Computed values

At the DFT (LDA) level, a two-dimensional (2D) nanosheet of GeSb2Se2Te2 (R3m) (1 layer) (remark: doubtful: it includes the strain energy of another functional's geometry) shows a formation enthalpy of -0.08 eV per atom.
According to PET-MAD-S 1.6 (machine-learned potential), a two-dimensional (2D) nanosheet of TaSnSe4 (P2/m) (1 layer) (remark: doubtful: it includes the strain energy of another functional's geometry) has a formation enthalpy of -0.63 eV per atom.
According to DFT-PBE, In2Ga3AlAs6 (C2) has a formation enthalpy of -0.32 eV per atom.
According to PET-OMat-S+D3(BJ) (machine-learned potential), In4TeSe2S (Pm) has a formation enthalpy of -0.45 eV per atom.
At the PET-MAD-S 1.6+D3(BJ) (machine-learned potential) level, ZrTiPt2Si2 (Pmn21) shows a formation enthalpy of -1.17 eV per atom.
According to MACE-MPA-0 (machine-learned potential), BaPbLaPO6 (F-43m) has a formation enthalpy of -2.46 eV per atom.
According to SevenNet-0 (machine-learned potential), ZrGeSi2N4O2 (P1) has a formation enthalpy of -1.40 eV per atom.
At the LAK level, InGaAl3Sb5 (Cm) (remark: doubtful: it includes the strain energy of another functional's geometry) shows a formation enthalpy of -0.25 eV per atom.
At the DFT-PBEsol level, Sc2InAlN4 (Pmmm) shows a formation enthalpy of -1.48 eV per atom.
According to DFT (LDA), a sheet of NbWS4 (Cm) (1 layer) (remark: doubtful: it includes the strain energy of another functional's geometry) has a formation enthalpy of -1.07 eV per atom.
According to SevenNet-l3i5 (machine-learned potential), a sheet of 3R-WS2 (R3m) (1 layer) (remark: doubtful: it includes the strain energy of another functional's geometry) has a formation enthalpy of -0.84 eV per atom.
At the DFT (LDA) level, WMo2ReS8 (Pm) (remark: doubtful: it includes the strain energy of another functional's geometry) shows a formation enthalpy of -0.91 eV per atom.
At the DFT-PBEsol level, Mg4SSeTe2 (Pm) shows a formation enthalpy of -1.05 eV per atom.
According to PW91, BaCa2NSb (P4/mmm) (remark: doubtful: it includes the strain energy of another functional's geometry) has a formation enthalpy of -0.93 eV per atom.
According to DFT (LDA), CsRbPdBr3Cl3 (C2) (remark: doubtful: it includes the strain energy of another functional's geometry) has a formation enthalpy of -1.45 eV per atom.
According to DFT-PBEsol, Sn2GeSeTe2 (P3m1) has a formation enthalpy of -0.26 eV per atom.
At the DFT-PBEsol level, Ti2AuCu (P4mm) shows a formation enthalpy of -0.32 eV per atom.
At the DFT (LDA) level, Cu2In2SSe3 (C2) (remark: doubtful: it includes the strain energy of another functional's geometry) shows a formation enthalpy of -0.43 eV per atom.
According to PET-OMAD-S+D3(BJ) (machine-learned potential), Cd2Zn2SeTe3 (Pmm2) has a formation enthalpy of -0.33 eV per atom.
At the r2SCAN+D3(BJ) level, CdSn5O6 (Pmm2) shows a formation enthalpy of -1.33 eV per atom.
At the vdW-DF-cx level, CdHgZn2S4 (P3m1) (remark: doubtful: it includes the strain energy of another functional's geometry) shows a formation enthalpy of -0.69 eV per atom.
According to r2SCAN+D4, Cd3Hg3Se2STe3 (Cm) has a formation enthalpy of -0.39 eV per atom.
At the MACE-MPA-0 (machine-learned potential) level, TaNbN (P3m1) shows a formation enthalpy of -0.86 eV per atom.
According to DFT (LDA), NbAs2 (niobium diarsenide) (C2/m) has a formation enthalpy of -0.61 eV per atom.
At the DFT-PBEsol level, Rh2Al9 (P21/c) shows a formation enthalpy of -0.50 eV per atom.
According to DFT (LDA), Pt2InAs (Pmn21) has a formation enthalpy of -0.40 eV per atom.
At the PBE+D3(BJ) level, a two-dimensional (2D) nanosheet of SbScSeTe2 (R3m) (1 layer) shows a formation enthalpy of -0.67 eV per atom.
According to PET-OMAD-S (machine-learned potential), Ga4PAs2Sb (Cm) has a formation enthalpy of -0.27 eV per atom.
According to MACE-MPA-0 (machine-learned potential), Mg2Zn (C2/c) has a formation enthalpy of -0.02 eV per atom.
According to DFT-PBEsol, Ga5P2As2Sb (Imm2) has a formation enthalpy of -0.28 eV per atom.
At the DFT-r2SCAN level, orthorhombic tridymite (silica) (C2221) (remark: doubtful: it includes the strain energy of another functional's geometry) shows a formation enthalpy of -3.05 eV per atom. As measured, SiO2 (alpha, P3121) has a formation enthalpy of -910.94 kJ/mol (298 K).
At the DFT-PBEsol level, HgZnSeTe (P3m1) shows a formation enthalpy of -0.34 eV per atom.